DFT results

CsLa₂CuSe₄ (Cmcm) | DFT-HSE06 | computed band gap 1.79 eV
Co₂NiPt₃ (Cmmm) | DFT-r2SCAN | density 15.82 g/cm³ | cohesive energy 5.33 eV/atom